crystal; system; theory; remark; result
native cobalt oxide, modelled as wurtzite CoO(0001) with 5.7 bridging OH/nm²; "reaction C6H6N* + H2 → aniline + H* at a full inhibitor layer of aniline (bound by aniline + OH* → C6H6N* + H2O; 3.6 per nm²), A = 1.40 nm² per cell"; rev-vdW-DF2//r²SCAN+rVV10; "r2SCAN+rVV10 missed its lab check on layers' densities and losses; the reference surface relaxed to a lower form; the surface rearranged as it relaxed; this method nearly closes the oxide's gap"; "apparent activation energy relative to the separated reactants 0.37 eV; energy change of reaction from isolated reactants to adsorbed products -0.08 eV; reaction energy including product desorption, relative to the separated reactants 0.55 eV; desorption energy of the gaseous by-product 0.63 eV"
OH-terminated amorphous SiO2 (4.1 OH nm⁻²); "(cyclopentadienyl)tris(dimethylamido)hafnium adsorbed on a full inhibitor layer of acetic acid (bound by AcOH + OH* → C2H3O2* + H2O; 3.4 per nm²), surface cell area 1.45 nm², p = 10 Pa"; transition-state theory on ωB97M-V//r²SCAN+rVV10; "not checked against measurements; one patch of a glass that a learned potential made; the slab has a lower form; with estimated vibrations"; log₁₀ of the equilibrium fractional surface coverage of the undissociated molecule at 250 °C, reactions excluded -7.8
an interstitial H2 molecule in amorphous In-Ga-Zn oxide (In:Ga:Zn = 2:2:1); mean over sites beside voids; HSE06 (relaxed in HSE06) + transition-state theory with r²SCAN prefactors; "a learned potential made the glass; not checked against measurements"; "log10 rate constant (s⁻¹) for the lowest-barrier conversion of H2 into one metal-bound H and a hydroxyl, q = 0, T = 100 °C 3.6; log10 rate constant (s⁻¹) for the lowest-barrier conversion of H2 into one metal-bound H and a hydroxyl, q = 0, T = 250 °C 6.0; log10 rate constant (s⁻¹) for the lowest-barrier conversion of H2 into one metal-bound H and a hydroxyl, q = 0, T = 400 °C 7.3"
CH2CN* → CH2* + CN* reaction on nickel-terminated δ-Ni2Si(100) (axes b < a < c); -; rev-vdW-DF2; -; "transition-state C–C bond length for the bond being broken 1.87 Å; imaginary frequency of the transition state (magnitude, rigid slab) 375 1/cm; Q_ads^TS (Bader, net) -1.07 e; ZPE difference between transition state and initial state -0.05 eV"